Simulation summary

When intermetallic CrMnRu₄ [Amm2, #38] is calculated with DFT-r2SCAN, the average net Bader charge per Cr atom is 0.78 e, the average net Bader charge per Mn atom is 0.61 e and the average net Bader charge per Ru atom is -0.35 e.